DFT results

GaAl2Sb3 (space group Cm), (010) surface, 13.0 Å film by DFT (PBEsol) → surface energy per unit area 0.59 J/m2
MoIr (space group R-3m, no. 166) by PBE+rVV10L → density of electronic states g(E) within roughly 0.4 eV on either side of the Fermi level 0.819 states/eV per atom